Calculations on TiSi2O6 [C222] (C222 order with 33% unlike pairs) with DFT-LDA yield a relative energy taking the C222 atomic ordering with 67% unlike-species pairs as zero of 10.79 meV per atom.